DFT results

| Compound | Space group | System | experiment | Method | Remark | Result |
|---|---|---|---|---|---|---|
| TiZr2HfTe8 | P2/m | - | - | PBE+D3(BJ) | - | mass density 7.218 g/cm³; average nearest-neighbor distance ⟨d_NN⟩ 2.829 Å; unit-cell edge length a 6.652 Å; length of lattice vector b 3.826 Å; unit cell dimension c 12.92 Å; β (conventional cell) 90.23 degrees |
| WMo2S6 | Cm | sheet, 1 layer | - | PBE+D3(BJ) | - | average nearest-neighbor distance ⟨d_NN⟩ 2.405 Å; vertical height h between the lowest and highest atoms 3.140 Å; unit-cell edge length a 5.468 Å |
| Al3CuPt | P-3m1 | Pb replacing Al (next to 6 Al, 1 Cu and 4 Pt), 1 out of 18 | - | PET-OMat-S (machine-learned potential) | - | energy of substitution 2.5 eV |
| 8H-SiC | P6_3mc | N replacing C (site 1 of 4), dopant: N, 12.5% | - | DFT (PBE) | - | unit-cell edge length a 3.094 Å; unit cell dimension c 20.08 Å; average distance from the dopant site to its 4 nearest neighbors 1.900 Å; atomic volume change ΔΩ/Ω_0 -0.895 % |
| SbPbBiO6 | P312 | neutral Sb self-interstitial, 27-atom simulation cell | - | DFT (PBE) | - | net spin magnetization integrated over the cell 0.926 Bohr magnetons; maximum atom-resolved spin moment 0.054 Bohr magnetons |
| Hg3Cd2ZnS3Te3 | Cm | - | - | DFT (PBEsol) | - | highest phonon frequency at q = 0 for the cell used in the calculation 287.6 cm⁻¹; mixing enthalpy with respect to R3m CdHgSTe and R3m ZnHgSTe -0.205 meV atom⁻¹ |
| β-Si3N4 | P63/m | (0001) surface, 7.3 Å film | Si3N4 (amorphous): electron affinity 2 eV | PBEsol+D3(BJ) | - | CBM depth below vacuum 4.0 eV |
| Mo3S4Se2 | Cm | two-dimensional (2D) nanosheet, 1-layer | - | DFT-LDA | doubtful | valence band maximum below the vacuum level 5.7 eV |
| BiSbSe2Te | R3m | - | - | DFT-LDA | doubtful: the gap is so narrow that the bands may be inverted | electron band mass 0.11 m_0 |
| ThOS | P4/nmm | (100) slab, d_slab = 7.9 Å | - | TPSS | doubtful: it includes the strain energy of another functional's geometry | surface energy σ 1.0 J/m^2 |
| Cd2SeTe | P3m1 | neutral Se-on-Cd antisite defect (next to 1 Se and 3 Te), 36 atoms per supercell, pure elements as reference | - | DFT (PBEsol) | doubtful: it includes the strain energy of another functional's geometry | E_f 1.9 eV |
| MoWGe2Si2 | Amm2 | (010) slab, d_slab = 9.3 Å | - | DFT (PBE) | - | electron work function 4.3 eV |